DFT results

HSE06 predicts that monoclinic silver(I) carbonate (Ag$_{2}$CO$_{3}$) (C2/c) has a calculated electronic band gap of 1.91 eV. Measurements on Ag2CO3 (monoclinic, P21/m) find a band gap of 2.5 eV.
HSE06 gives monoclinic MnAmTeO$_{6}$ (C2/c) a calculated electronic band gap of 2.50 eV.